Formula & Symmetry & Case & lab value & Method & Remark & Result \\
\hline
hexagonal NbS$_{2}$ & P6$_{3}$mc, no. 186 & - & NbS2 (phase not stated): band gap 0 eV (a metal, no gap) & GGA-PBEsol & - & calculated band gap E$_{g}$ 0.00 eV \\
CsCl-type RbBr & - & (110) surface plane, 11.5-Å-thick slab & - & GGA-PBE & - & EA 1.18 eV \\
InAlSTe$_{2}$ & - & I replacing Te (ITe) (6-fold site) in a sheet, 12.5% I doping & - & GGA-PBEsol & - & N(E) within ~0.4 eV of E$_{F}$ 0.259 states/eV per atom \\
orthorhombic ZrGeO$_{4}$ & Cmmm, no. 65 & (010) surface plane, 16.7-Å-thick slab & - & GGA-PBEsol & - & surface energy γ 1.16 J/m2 \\
tetragonal WNi & P4/mmm, no. 123 & (110) surface plane, 9.3-Å-thick slab & - & LDA & - & N(E) within ~0.2 eV of E$_{F}$ 0.967 states/eV per atom \\
monoclinic In$_{4}$GaAs$_{2}$Sb$_{3}$ & Cm, no. 8 & - & - & r²SCAN & - & V/N 31.3 Å3/atom \\
triclinic SnGeSi$_{8}$C$_{10}$ & P1, no. 1 & - & - & WC & doubtful: it includes the strain energy of another functional's geometry & formation energy per atom -0.06 eV atom⁻¹ \\
As2Sb2Se2STe3 & P-1 & - & - & r2SCAN+D3(BJ) & - & V/N 27.4 Å3/atom \\
trigonal Ga$_{3}$PAsSb & P3m1, no. 156 & (11-20) surface plane, 6.1-Å-thick slab & - & GGA-PBEsol & - & ionization potential 5.00 eV \\
CsGaS$_{2}$-mC16 & C2/c, no. 15 & (001) surface plane, 8.3-Å-thick slab & - & GGA-PBE & - & ionization potential 5.24 eV \\
TiO$_{2}$(B) & C2/m, no. 12 & (100) surface plane, 11.7-Å-thick slab & TiO2 (anatase, I41/amd): ionisation energy 7.3 eV (valence band maximum relative to vacuum) & SCAN & - & ionization potential 7.88 eV \\
orthorhombic Ga$_{4}$P$_{3}$As & Amm2, no. 38 & neutral vacancy on the P sublattice (VP) (site 1 of 2), calculated in a cell of 32 atoms & - & GGA-PBE & - & mean radial displacement of the defect's first coordination shell (positive outward) -0.146 Å; maximum change in position of a host atom 0.787 Å \\
trigonal GaAlN$_{2}$ & P3m1, no. 156 & neutral Cu interstitial (Cu$_{\mathrm{i}}$), +2% biaxial (0001) strain, 32-atom supercell, elemental reference states & - & LDA & doubtful: it includes the strain energy of another functional's geometry & defect formation enthalpy ΔH$_{f}$ 5.11 eV \\
AlInO3 & C2/m & - & - & GGA-PBE & - & formation energy per atom -2.27 eV atom⁻¹ \\
monoclinic Pb$_{2}$Si$_{3}$Ge$_{5}$ & C2, no. 5 & - & - & r²SCAN & - & avg. distance from Pb to its 4 NNs 2.704 Å \\
mitrofanovite Pt$_{3}$Te$_{4}$ & - & - & - & GGA-PBE & - & N(E) within ~0.4 eV of E$_{F}$ 0.346 states/eV per atom \\
rhombohedral Mg$_{2}$InAl$_{3}$O$_{8}$ & R-3m, no. 166 & neutral vacancy on the Al sublattice (VAl), calculated in a cell of 28 atoms & - & GGA-PBEsol & - & total spin moment m$_{s}$ of the cell 3.001 Bohr magnetons; largest local magnetic moment (spin contribution) 0.462 Bohr magnetons \\
wurtzite GaP & P63mc & (10-10) surface, 6.7 Å film & GaP (cubic, F-43m): electron affinity 4 eV & r²SCAN & - & EA 3.77 eV \\
NaLiGaH2 & I4mm & - & - & GGA-PBE & - & calculated band gap E$_{g}$ 0.00 eV \\
rhombohedral InSbSe$_{3}$ & R3m, no. 160 & 2D sheet, 1 monolayer & - & PBE+D3(BJ) & doubtful & ionization potential 5.31 eV \\
tetragonal NbMoV$_{8}$Si$_{6}$ & I-42m, no. 121 & - & - & vdW-DF2 & - & N(E) within ~0.4 eV of E$_{F}$ 0.819 states/eV per atom; ΔE$_{mix}$ vs. I4/mcm NbV$_{4}$Si$_{3}$ and I4/mcm MoV$_{4}$Si$_{3}$ -4.862 meV atom⁻¹ \\
rhombohedral CoTiO$_{3}$ & R-3, no. 148 & - & formation enthalpy -1207.5 kJ/mol (trigonal, 298 K) & r2SCAN+rVV10 & doubtful: it includes the strain energy of another functional's geometry & formation energy per atom -2.52 eV atom⁻¹ \\
FeCo3 & P4/mmm & (110) surface, 3.5 Å film & - & CHGNet 0.3.0 (machine-learned potential) & - & surface energy γ 1.60 J/m2 \\
tetragonal Zn$_{2}$SiGeP$_{4}$ & I-4, no. 82 & - & - & r²SCAN & - & CBM effective mass 0.48 mₑ \\